Computed values

- Te₂SeSO₈ (Cm), uniaxially strained by -2.4% along [100], zero transverse strain: PBEsol (remark: doubtful) hole effective mass (harmonic mean over directions) 2.590 m₀